Computed values

| formula | symmetry | system | theory | remark | κ$_{L}$ at 200 K [W/mK] | κ$_{L}$ at 400 K [W/mK] | κ$_{L}$ at 600 K [W/mK] |
|---|---|---|---|---|---|---|---|
| 3C-SiC | F-43m | interstitial B, charge +3, no free-carrier scattering, 1e20 defects/cm³ | PBEsol (partly with r2SCAN force constants) + T-matrix and Boltzmann transport | the same calculation in r2SCAN missed its lab check on dopants that give free carriers; the defect's scattering is probably a little low; may not be converged in the phonon mesh | 573 | 231 | 150 |